First-principles data

According to r2SCAN with HSE06 band edges, a ZrGe/Ge(110) Schottky contact has a Φ_Bn of 0.64 eV and a Φ_Bp of 0.01 eV.

According to r2SCAN, a TaC/Ga2AsSb(001) Schottky contact has an interfacial energy σ of 1.36 J/m².

According to r2SCAN+rVV10, orthorhombic perovskite-type LaScO3(100) with a Nb(110) overlayer has an interface spacing of 1.51 Å.

At the r2SCAN+rVV10 level, rhombohedral BaTiO3(11-20) on a cubic GaN(110) substrate shows a separation work of 1.28 J/m², a minimum interfacial distance of 1.92 Å and an interfacial dipole energy of -1.33 eV.

According to r2SCAN with hybrid band edges, a Ga0.8In0.2O1.29N0.14 gate dielectric on 4H-SiC (remark: a learned potential made the glass; this method failed a lab check: barrier for electrons) has an electron tunneling barrier of -1.732 eV.

According to r2SCAN+rVV10, B13C2(0001) on an AlAs(110) substrate (remark: this method failed a lab check: work of separation) has a separation work of 1.78 J/m².

At the a dielectric-dependent hybrid with spin–orbit coupling level, SrSn0.25Ti0.75O3/La0.5Bi0.5ScO3 on La0.5Bi0.5ScO3(001) (remark: this method failed a lab check: barrier for electrons) shows a CBO (La0.5Bi0.5ScO3 − SrSn0.25Ti0.75O3) of 0.792 eV.

According to r2SCAN with HSE06 band edges, a ZrSi/Si(001) Schottky contact, with Ca segregation (remark: this method failed its lab check) has a Φ_Bn of 0.35 eV and a Φ_Bp of 0.76 eV.

According to r2SCAN, a TiGa3/β-Ga2O3(001) Schottky contact has an interfacial energy σ of 0.68 J/m².

At the r2SCAN+rVV10 level, scheelite-type CaWO4(112) with a Ca(001) overlayer shows an interface spacing of 0.59 Å.

At the r2SCAN with HSE06 band edges level, CaAg on GaAs(001) (remark: this method failed its lab check) shows a Φ_Bn of 0.30 eV and a Φ_Bp of 0.93 eV.

According to r2SCAN+rVV10, NdTe(100) on a Mg3Nb6O11(01-12) substrate (remark: this method failed a lab check: work of separation) has a separation work of 1.18 J/m².

According to a dielectric-dependent hybrid with spin–orbit coupling, the SrSn0.25Hf0.75O3/PbHfO3 heterojunction (substrate: PbHfO3(001)) has a VBO (SrSn0.25Hf0.75O3 − PbHfO3) of -1.307 eV, a calculated band gap E_g of SrSn0.25Hf0.75O3 of 6.537 eV and a calculated band gap E_g of PbHfO3 of 3.484 eV.

When the interface of ZnTe with CdSe is measured, the conduction band offset is 1.35 eV (ZnTe's edge is the higher, film). At the HSE06 level, the ZnTe(110)/cubic CdSe(110) heterojunction (remark: this method missed its lab check) shows a CBO (ZnTe − CdSe) of 1.54 eV.

According to r2SCAN+rVV10, CaTe(100) on a SrO2(001) substrate has a separation work of 0.40 J/m², a minimum interfacial distance of 2.48 Å and an interfacial dipole energy of 1.06 eV.

According to dielectric-dependent PBE0, an Al0.7Hf0.3O1.2N0.3 gate dielectric on single-layer MoS2 (remark: a learned potential made the glass; this method failed its lab check) has a calculated E_g of the dielectric of 5.365 eV.